Relaxed structures from a DFT study of the aqueous equilibrium [Mg(H2O)6]²⁺ + Br⁻ ⇌ [MgBr(H2O)5]⁺ + H2O

They can include metastable forms and fragments. Learned potentials proposed many of the starting structures.

A dissolved species (1 Br, 10 H, 1 Mg and 5 O atoms, charge +1, singlet), relaxed in B3LYP-D4 in a continuum of water:
17
pbc="F F F"
Mg 0.04 -0.091 0.263
Br 0.841 -1.363 2.42
O -1.331 1.186 1.202
O -1.541 -1.452 0.03
O 1.32 -1.265 -0.926
O 1.467 1.421 0.543
O -0.479 0.837 -1.544
H -0.991 1.829 1.844
H -2.114 0.791 1.618
H -1.811 -1.716 -0.864
H -1.494 -2.275 0.543
H 1.909 -0.827 -1.561
H 1.88 -1.898 -0.447
H 1.783 1.916 -0.23
H 2.257 1.228 1.072
H -0.431 0.339 -2.376
H -1.307 1.341 -1.589

A dissolved species (1 Br, 8 H, 1 Mg and 4 O atoms, charge +1, singlet), relaxed in B3LYP-D4 in a continuum of water:
14
pbc="F F F"
Mg -0.357 -0.16 0.084
Br -2.787 -0.769 0.332
O -0.1 -1.308 -1.628
O -0.318 0.976 1.821
O 0.184 1.491 -0.973
O 1.175 -1.225 0.885
H -1.133 1.378 2.162
H -0.853 -1.495 -2.211
H 1.419 -1.201 1.824
H 0.174 1.533 -1.942
H 0.05 2.397 -0.653
H 0.663 -1.175 -2.213
H 1.498 -2.068 0.531
H 0.385 1.626 1.981

A dissolved species (1 Br, 10 H, 1 Mg and 5 O atoms, charge +1, singlet), relaxed in B3LYP-D4 in a continuum of water:
17
pbc="F F F"
Mg 0.333 -0.046 0.09
Br 2.922 0.225 0.502
O -1.724 -0.049 -0.32
O 0.725 -0.985 -1.744
O 0.122 -1.959 0.911
O -0.091 0.691 2.006
O 0.298 1.863 -0.803
H -0.427 -2.086 1.7
H 1.131 2.358 -0.749
H -2.2 -0.894 -0.325
H 1.623 -0.9 -2.102
H -0.909 1.195 2.148
H -0.397 2.494 -0.553
H -0.062 -2.717 0.334
H 0.128 -0.829 -2.493
H -2.077 0.455 -1.07
H 0.606 1.185 2.467

A dissolved species with 12 outer waters (1 Br, 34 H, 1 Mg and 17 O atoms, charge +1, singlet), relaxed in B3LYP-D4 in a continuum of water:
53
pbc="F F F"
Mg -0.017 0.112 0.87
Br 1.07 -1.542 2.861
O -1.531 0.853 2.127
O -1.339 -1.41 0.406
O 1.387 -0.601 -0.519
O 1.299 1.63 1.498
O -0.7 1.375 -0.697
H -1.225 1.604 2.695
H -1.88 0.166 2.749
H -2.152 -1.195 -0.108
H -0.999 -2.242 0.002
H 0.945 -0.599 -1.409
H 1.747 -1.508 -0.386
H 1.424 2.324 0.808
H 2.207 1.328 1.758
H -0.58 0.927 -1.573
H -1.651 1.607 -0.611
O 3.097 1.37 -1.668
H 2.586 2.162 -1.403
H 2.646 0.645 -1.185
O -0.219 2.797 3.505
H 0.476 2.544 2.856
H -0.436 3.72 3.301
O -2.155 -1.16 3.85
H -1.267 -1.55 3.727
H -2.765 -1.817 3.48
O 1.274 3.281 -0.678
H 1.069 4.228 -0.682
H 0.424 2.804 -0.827
O -3.293 1.627 0.145
H -2.85 1.429 1.003
H -3.86 2.4 0.292
O -0.408 -3.655 -0.892
H 0.532 -3.635 -0.597
H -0.76 -4.507 -0.596
O 3.646 0.543 2.326
H 3.165 -0.267 2.591
H 4.199 0.266 1.578
O 2.187 0.704 -4.206
H 2.568 1.01 -3.345
H 2.08 1.509 -4.736
O 2.094 -3.167 0.147
H 2.964 -3.589 0.071
H 1.961 -2.983 1.101
O 0.01 -0.144 -2.776
H 0.656 0.079 -3.485
H -0.577 -0.889 -3.05
O -3.547 -0.782 -1.129
H -4.36 -1.243 -0.873
H -3.623 0.123 -0.746
O -1.781 -2.198 -2.919
H -2.434 -1.716 -2.372
H -1.304 -2.766 -2.279
